First-principles data

| Formula | Case | Method | Remark | Result |
|---|---|---|---|---|
| AbC CaB stacking of parallel MgCl2 on SnS2 | sites lettered from the bottom, anions in capitals, strained to a common lattice | HSE06-D3(BJ) on r2SCAN+rVV10 geometries | not checked against measurements; sensitive to the layer spacing, which this method didn't relax | total energy referenced to the AbC AbC stacking order 71.20 meV per unit cell |
| a bilayer of HfSSe (Se-Hf-S from the bottom) on HfSSe (S-Hf-Se from the bottom) midway between AbC AbC and AbC BcA stacking | sites lettered from the bottom, anions in capitals | r2SCAN+rVV10 | not checked against measurements | total energy referenced to the AbC AbC stacking order 24.38 meV per unit cell; interlayer spacing d (between the facing atomic planes) 3.297 angstrom |
| SnSSe (S/Sn/Se, bottom to top) atop monolayer PtSe2, AbC CaB stacking | sites lettered from the bottom, anions in capitals, strained to a common lattice | LDA | not checked against measurements; rough, as the gap is nearly or fully closed | total energy referenced to the AbC AbC stacking order 132.95 meV per unit cell; interlayer spacing d (between the facing atomic planes) 3.649 angstrom; electrostatic potential difference (vacuum above minus vacuum below) 343.4 mV |
| HfSSe (Se/Hf/S, bottom to top) atop monolayer ZrS2, AbC CaB stacking | sites lettered from the bottom, anions in capitals, strained to a common lattice | LDA | not checked against measurements | total energy referenced to the AbC AbC stacking order 80.11 meV per unit cell; interlayer spacing d (between the facing atomic planes) 3.415 angstrom; electrostatic potential difference (vacuum above minus vacuum below) 151.8 mV |
| SnSSe/SnS2 heterobilayer (SnSSe on top, ordered Se-Sn-S from the bottom) at the midpoint between the AbC AbC and AbC BcA stackings | sites lettered from the bottom, anions in capitals, strained to a common lattice | rev-vdW-DF2 | not checked against measurements; sensitive to the choice of valence shells | total energy referenced to the AbC AbC stacking order 26.54 meV per unit cell; interlayer spacing d (between the facing atomic planes) 3.151 angstrom |
| ZrSSe/SnSe2 heterobilayer (ZrSSe on top, ordered S-Zr-Se from the bottom) at the midpoint between the AbC AbC and AbC BcA stackings | sites lettered from the bottom, anions in capitals, strained to a common lattice | optB86b-vdW | not checked against measurements; sensitive to the choice of valence shells | total energy referenced to the AbC AbC stacking order 21.48 meV per unit cell; interlayer spacing d (between the facing atomic planes) 3.128 angstrom |
| a parallel bilayer of CdI2-type ZnCl2 on PtS2 in AbC CaB stacking | sites lettered from the bottom, anions in capitals, strained to a common lattice | rev-vdW-DF2 | not checked against measurements | total energy referenced to the AbC AbC stacking order 59.39 meV per unit cell; interlayer spacing d (between the facing atomic planes) 3.648 angstrom; electrostatic potential difference (vacuum above minus vacuum below) 81.4 mV |
| parallel bilayer of CdI2-type ZnBr2 on ZrSe2 in AbC CaB stacking | sites lettered from the bottom, anions in capitals, strained to a common lattice | rev-vdW-DF2 | not checked against measurements; sensitive to the choice of valence shells | total energy referenced to the AbC AbC stacking order 68.61 meV per unit cell; interlayer spacing d (between the facing atomic planes) 3.721 angstrom |
| heterobilayer of HfSSe atop HfSe2 obtained from AbC CaB stacking by shifting the upper layer 7/12 of the cell's long diagonal, S-Hf-Se from the bottom | sites lettered from the bottom, anions in capitals, strained to a common lattice, AbC AbC is at 1/3 | r2SCAN+rVV10 | not checked against measurements | total energy referenced to the AbC AbC stacking order 25.11 meV per unit cell; interlayer spacing d (between the facing atomic planes) 3.241 angstrom; electrostatic potential difference (vacuum above minus vacuum below) -80.8 mV |
| parallel bilayer of MgBr2 in AbC CaB stacking | sites lettered from the bottom, anions in capitals | LDA | not checked against measurements | total energy referenced to the AbC AbC stacking order 42.07 meV per unit cell; interlayer spacing d (between the facing atomic planes) 3.755 angstrom |